First-principles data

- Si nitride Si-N bond cleavage by F⁻ (SiF3-NHSiH3 cluster, water as solvent), 1 further explicit water, etchant at 1 mol/L, associative path: r2SCAN-D4/SMD//B3LYP-D4 (remark: this method missed its lab check; the change with temperature is unreliable; another path, with a much lower barrier, may be taken instead; with so few waters the separated reactants lie too high, so the etchant seems too reactive; ωB97M-V's Si-N barriers are far below those from measured etch rates) log10 of the pseudo-first-order Eyring rate constant per bond in s⁻¹ at 80 °C and 1 mol/L etchant 3.7